First-principles data

| crystal | symmetry | case | theory | result |
|---|---|---|---|---|
| A15 Nb3Si | Pm-3n | Cr substituting for Si, 1 in 8 | MGGAC | density of states within about 0.4 eV of the Fermi energy 0.929 states/eV per atom |
| Ca2InBi5 | I4/mmm, No. 139 | neutral Ca antisite on the In site (Ca(In)), 32-atom cell | r2SCAN meta-GGA | density of states within about 0.4 eV of the Fermi energy 0.484 states/eV per atom |
| La9In3O2 | P-3m1, No. 164 | neutral native In interstitial (In(i)), 28-atom cell | BEEF-vdW | density of states within about 0.4 eV of the Fermi energy 1.014 states/eV per atom |
| Al4N2PAs | P3m1, No. 156 | - | r2SCAN meta-GGA | density of states within about 0.4 eV of the Fermi energy 0.034 states/eV per atom |
| Sc5Al3 | C2/m, No. 12 | substitutional Ge impurity at the Al site (Ge(Al)) (next to 12 Sc), 1 in 12 | SG4 | density of states within about 0.4 eV of the Fermi energy 1.054 states/eV per atom |
| Mg5Zn3 | P63/mcm, No. 193 | substitutional Au impurity at the Mg site (Au(Mg)) (8-fold site), 1 in 20 | HSE06 hybrid DFT | density of states within about 0.4 eV of the Fermi energy 0.281 states/eV per atom |
| Ba3InSb2O9 | P-3m1, No. 164 | substitutional Cs impurity at the Ba site (Cs(Ba)) (site 1 of 2), 11.1% Cs | r2SCAN meta-GGA | density of states within about 0.4 eV of the Fermi energy 0.041 states/eV per atom |
| Co3Pt13 | Amm2, No. 38 | neutral Pt antisite on the Co site (Pt(Co)) (next to 2 Co and 10 Pt), 32-atom cell | DFT (PBEsol) | density of states within about 0.4 eV of the Fermi energy 1.395 states/eV per atom; spin polarisation of the electronic states near the Fermi level -26.89 %; total spin magnetic moment of the cell 17.7 μB; maximum local spin moment 2.110 μB |